1. B-for-Si substitution at the interface of an Ti(0001) film on 4H-SiC(0001), 0.76×10¹⁴ per cm²: r2SCAN (remark: an idealized interface; this method failed its lab check on Si and Ge) shift of the electron barrier (doped less clean) 0.03 eV
2. TiN(001) deposited on BeO(11−20): r2SCAN+rVV10 spacing 2.75 Å